{"formula": "Rb2WBr6", "sg": "Fm-3m", "xc": "MS-PBEl", "remark": "doubtful: it includes the strain energy of another functional's geometry", "E_f [eV/atom]": -1.00, "observed": "formation enthalpy -1106 kJ/mol (single crystal, 298 K)"}
{"formula": "TiNbGaC", "sg": "P-6m2", "xc": "HSE06", "E_f [eV/atom]": -0.83}